Computed values

Task: estimate the GGA-PBE result for the (110) surface of Mg2CdZnO4 in P4mm (8.9 Å film).
Answer: γ_surf 0.51 J/m^2